Q: What does HISS give for a vacant O site near the interface of (001)-oriented monoclinic HfO2 on amorphous SiO2 (0.6 Å into the amorphous SiO2 from interface 1) (remark: one site in one model; a metastable level in HSE06; the same calculation in HSE06 missed its lab check)?
A: The E_t − E_V (+2/+1, m-HfO2) is 5.56 eV and the E_t − E_V (+1/0, m-HfO2) is 4.01 eV.